Calculated properties

| Formula | Symmetry | System | Theory | Remark | Result |
|---|---|---|---|---|---|
| ScAuAg | I4mm | - | hybrid DFT (HSE06) | - | elastic constant C13 74.96 GPa; elastic constant C33 198.4 GPa; elastic constant C44 57.41 GPa; Poisson's ratio (Hill average) 0.304 |
| Zr₂Pd₂InBi | I4̄2d | - | WC | doubtful: it includes the strain energy of another functional's geometry | formation energy -0.65 eV per atom |
| NaLa₂TlSe₃S | C2/m | ordered C2/m structure with 50% unlike-atom pairs | DFT-PBEsol | - | energy relative to the Pm order 7.121 meV/atom |
| Co2SSe | I-42d | - | vdW-DF2 | - | formation energy -0.30 eV per atom |